r²SCAN predicts that BaPtZnIn (space group R3m) has an energy of formation of -0.64 eV/atom. r²SCAN gives MgZnW<sub>2</sub>N<sub>4</sub> (space group Imm2, No. 44) an energy of formation of -0.77 eV/atom. r²SCAN gives BaCa<sub>2</sub>MgSi<sub>2</sub>O<sub>8</sub> (space group P-3, No. 147) an energy of formation of -3.31 eV/atom. r²SCAN predicts that Sc5ZrN6 (space group C2/m) has an energy of formation of -2.20 eV/atom.